Calculated properties

When the (100) surface plane of SrPbZrTiO6 in I-4 (11.4 Å film) is calculated with MACE-MPA-0 (machine-learned potential), the surface energy per unit area is 0.79 J/m2.

When the (11-20) surface plane of Hg2AsI in R3m (6.8 Å film) is calculated with PET-MAD-S 1.6 (machine-learned potential), the surface energy per unit area is 0.10 J/m2.